| crystal | symmetry | system | functional | remark | average transverse strain [%] |
|---|---|---|---|---|---|
| CuAu-ordered GaAs0.5Sb0.5 | - | ε_[001] = +4.5%, uniaxial | DFT-PBE | doubtful | -1.220 |
| AgCuZn2 | P4/mmm | ε_[110] = +4.5%, uniaxial | DFT-PBE | - | -1.532 |
| t-ZrO2 | - | ε_[110] = +3.6%, uniaxial | DFT-PBEsol | - | -0.625 |
| ordered GaSe0.25S0.75 | P3m1 | ε_[1-100] = +2.4%, uniaxial | PBE+D3(BJ) | - | -0.537 |
| GeScSb3S7 | P3m1 | ε_[0001] = -2%, uniaxial | rVV10 | - | 0.363 |
| CoNi4Si10 | R-3m | ε_[0001] = +0.75%, uniaxial | DFT-PBE | - | -0.174 |
| ordered Hf0.5Zr0.5N | P-6m2 | ε_[1-100] = +1%, uniaxial | DFT-PBE | - | -0.205 |
| ordered Ga1.5Al0.5O3 | R3 | ε_[11-20] = +2.4%, uniaxial | DFT-PBEsol | - | -0.664 |